{"compound": "Cd1 Mn1 O6 Ti2", "space_group": "R3", "method": "DFT (PBE)", "V/N [Å³/atom]": 11.5}
{"compound": "Sr2ZrVO6", "space_group": "P4/mmm", "method": "WC", "remark": "doubtful: it includes the strain energy of another functional's geometry", "ΔHf [eV per atom]": -3.27}
{"compound": "Ga1 N1", "system": "(0001) in-plane biaxial strain of +0.75%", "method": "GFN1-xTB (tight binding)", "strain-induced change in total energy [meV/atom]": 0.971, "average in-plane stress (tensile positive) [GPa]": 1.580}
{"compound": "ordered In₀.₂₅Ga₀.₅Al₀.₂₅Sb", "space_group": "Cm", "method": "DFT (PBEsol)", "ΔHf [eV per atom]": -0.10}